Calculated properties

rVV10 run on PtSnZr2Se8 (space group P3m1), +1% (0001) biaxial strain finished: volume = 25.5 Å³/atom